Calculated properties

Q: What does PBEsol give for HfIn3Ir3Mg3Zr2 (No. 44)?
A: The bulk modulus is 143 GPa.